Computed values

According to SevenNet-0 (machine-learned potential), Ti4Fe2CN in P-3m1 has a formation energy of -0.7 eV/atom.
At the SCAN level, Ba2HfZrO6 in P4/mmm shows a mean electron effective mass of 0.52 m_e.
At the HSE03 level, a nanosheet of WTiS3Se (remark: doubtful: this k-mesh is coarse for a metal) shows a work function of 6.3 eV.
According to DFT-PBE, La2Ni2I in P-6m2 has a density of states within about 0.2 eV of the Fermi level of 0.918 states/eV per atom.
At the AM05 level, Li3AlH6 (trilithium hexahydroaluminate) in R-3 (remark: doubtful) shows a mean electron effective mass of 0.65 m_e.
According to DFT (LDA), AlB2As3 in P-6m2 (pressurized to 2 GPa) has a density of states within about 0.4 eV of the Fermi level of 0.260 states/eV per atom.
At the DFT-r2SCAN level, NbSi6C7 in R3m ((0001) plane strained biaxially by +1%) shows a lattice constant a of 3.145 Å, a lattice constant c of 54.34 Å, a density of 3.699 g/cm³, a mean distance to the nearest neighbour of 1.908 Å, a shortest distance from Si to its first shell of neighbours of 1.883 Å and a longest distance from Si to its first shell of neighbours of 1.915 Å.
At the MACE-MPA-0 (machine-learned potential) level, Li4ZnCd3As4 in P-43m (pressurized to 6 GPa) shows a volume of 19 Å³/atom.
According to PET-OMat-S (machine-learned potential), Pt3Ag in Cmmm (-1% uniaxial strain along [001]) has an energy relative to the unstrained cell of 1.181 meV/atom and a uniaxial stress, positive in tension of -2.465 GPa.
At the PW91 level, a sheet of ZrSe2 (remark: without LO-TO splitting) shows a highest zone-center phonon frequency of 249 cm-1.
At the DFT-HSE06 level, WS2 (tungsten(IV) sulfide) in P63/mmc shows a calculated band gap of 1.4 eV. Experiment gives it a band gap of 1.3 eV (single crystal, p-type).
At the DFT (LDA) level, marcasite ferrous disulfide in Pnnm shows a mean electron effective mass of 1.42 m_e.
According to PET-OMAD-S (machine-learned potential), ScAlN2 in P3m1 (-3% biaxial strain in the (0001) plane) has an energy relative to the unstrained cell of 16.45 meV/atom and a mean in-plane stress, positive in tension of -7.671 GPa.
At the DFT-PBE level, InBAs2 in P-4m2 shows a shear modulus (Hill average) of 41.37 GPa, a Young's modulus (Hill average) of 104.6 GPa, an elastic constant C11 of 128.4 GPa, an elastic constant C12 of 33.51 GPa, an elastic constant C13 of 50.68 GPa and an elastic constant C33 of 142.6 GPa.
At the PBE+D3(BJ) level, NbMoS2Se2 in P3m1 shows a density of states within about 0.2 eV of the Fermi level of 0.468 states/eV per atom.
At the EAM (force field) level, L12-ordered CuAu3 shows a shear modulus (Hill average) of 37.80 GPa, a Young's modulus (Hill average) of 105.0 GPa, an elastic constant C11 of 185.5 GPa, an elastic constant C12 of 143.3 GPa, an elastic constant C44 of 55.83 GPa and a Poisson's ratio (Hill average) of 0.389.
According to MACE-MPA-0 (machine-learned potential), CuCr2S2Te2 in Cm ((100) plane strained biaxially by -2.25%) has an energy relative to the unstrained cell of 6.708 meV/atom and a mean in-plane stress, positive in tension of -2.330 GPa.
According to PET-OMAD-S (machine-learned potential), In7PAs5Sb in R3m has a lowest optical phonon at the zone centre (negative if imaginary) of 23.10 cm⁻¹.
At the LAK level, ScInGaN3 in Cm (remark: doubtful: it includes the strain energy of another functional's geometry) shows a formation energy of -0.8 eV/atom.
According to DFT-PBE, MoFe2Al in I4/mmm ((001) plane strained biaxially by -1.5%) has a density of states within about 0.4 eV of the Fermi level of 0.697 states/eV per atom, a largest spin moment on one atom of 1.143 μB, an energy relative to the unstrained cell of 6.625 meV/atom and a mean in-plane stress, positive in tension of -5.228 GPa.
According to DFT-PBE, LaPdIn2 in Cmmm has a density of states within about 0.2 eV of the Fermi level of 0.569 states/eV per atom.
According to PBE+D3(BJ), SnPtS2Se2 in Pm has a lowest optical phonon at the zone centre (negative if imaginary) of 91.21 cm⁻¹.
According to LAK, TaNb2 in Fmmm has a density of states within about 0.2 eV of the Fermi level of 1.315 states/eV per atom and a mean Fermi velocity of 4.942 10⁵ m/s.
According to DFT-PBE, TiNbAl2 in R-3m has a density of 4.725 g/cm³, a mean distance to the nearest neighbour of 2.877 Å, a lattice constant a of 2.906 Å, a lattice constant c of 28.07 Å and a mean distance from the Nb site to its 12 nearest neighbours of 2.895 Å.